Formula	Space group	Functional	Remark	Result
MgCO3	Pnma, No. 62	r²SCAN	-	mean Bader charge (Mg) 1.78 e; mean Bader charge (C) 2.40 e; mean Bader charge (O) -1.39 e
monoclinic Sm2Mo3O12	-	r²SCAN	-	bulk over shear modulus 4.37; longitudinal sound speed 4.25 km/s; transverse sound speed 1.78 km/s; mean sound speed 2.01 km/s; Debye temperature 249 K; minimum lattice thermal conductivity 0.75 W/(m K)
Hf5Al3N	P63/mcm	r²SCAN	-	states at the Fermi level 0.56 per eV per atom
Li6HfZr2N6	P-31m, No. 162	r²SCAN	-	calculated least direct gap with spin-orbit coupling 2.74 eV
Zr3NiAl3Ge2	P-62m, No. 189	r²SCAN	-	field gradient Vzz (Zr) 1.65 ×10²¹ V/m²; field gradient's asymmetry (Zr) 0.56; quadrupole coupling size (Zr) 7.04 MHz; highest NQR line (Zr) 2.00 MHz; field gradient Vzz (Ni) -3.07 ×10²¹ V/m²; field gradient's asymmetry (Ni) 0.00
CoAuO2	P6_3/mmc, No. 194	r²SCAN+U	-	bulk over shear modulus 2.76; longitudinal sound speed 5.38 km/s; transverse sound speed 2.66 km/s; mean sound speed 2.98 km/s; Debye temperature 400 K; minimum lattice thermal conductivity 1.2 W/(m K)
Bi2Ta3Se6	P6_3/mcm, No. 193	r²SCAN+rVV10	-	volume 25.1 Å³ per atom
Li4Al3Ge3O12Cl	P-43n, No. 218	r²SCAN	-	electrons per atom (filled shells, Al 3p) 0.7; band centre from the valence band top (filled shells, Al 3p) -2.90 eV; electrons per atom (filled shells, Ge 4s) 0.5; band centre from the valence band top (filled shells, Ge 4s) -6.66 eV; electrons per atom (filled shells, Ge 4p) 1.0; band centre from the valence band top (filled shells, Ge 4p) -3.65 eV
ZrCo2Al5	I4/mmm, No. 139	r²SCAN	-	mean Bader charge (Zr) 0.87 e; mean Bader charge (Co) -2.66 e; mean Bader charge (Al) 0.89 e
Hf3CuAu2Zn3	P-62m, No. 189	r²SCAN	-	absorption of a small sphere in water (400 to 700 nm) 15 μm²/μm³; absorption of a small sphere in water (700 to 1350 nm) 3.6 μm²/μm³
V6AlGe	Pm-3	r²SCAN	metallic, and in good metals electrons carry most of the heat	bulk over shear modulus 3.26; longitudinal sound speed 6.44 km/s; transverse sound speed 3.01 km/s; mean sound speed 3.38 km/s; Debye temperature 423 K; minimum lattice thermal conductivity 1.2 W/(m K)
Ti6PdBi	Pm-3, No. 200	r²SCAN	-	calculated band gap 0.00 eV
Ti2NiIr2CuAl2	P-4m2, No. 115	r²SCAN	-	electrons per atom (filled shells, Ti 3d) 2.9; band centre from the Fermi level (filled shells, Ti 3d) -2.70 eV; electrons per atom (filled shells, Ni 3d) 8.8; band centre from the Fermi level (filled shells, Ni 3d) -2.65 eV; electrons per atom (filled shells, Ir 5d) 8.1; band centre from the Fermi level (filled shells, Ir 5d) -3.59 eV
La2Cu2Ga	Cmmm, No. 65	r²SCAN	-	plasma frequency 3.66 eV; rms Fermi velocity 4.18 ×10⁵ m/s; resistivity times mean free path 16.5 ×10⁻¹⁶ Ω m²; lowest plasma frequency 3.11 eV; highest plasma frequency 4.08 eV; resistivity times mean free path along best axis 14.4 ×10⁻¹⁶ Ω m²
SrPd2Au4	I4/mmm	r²SCAN	-	mean Bader basin volume (Sr) 16.6 Å³; mean Bader basin volume (Pd) 16.9 Å³; mean Bader basin volume (Au) 20.9 Å³
NaHoS2	R-3m, No. 166	r²SCAN	-	mean Bader charge (Na) 0.87 e; mean Bader charge (Ho) 1.97 e; mean Bader charge (S) -1.42 e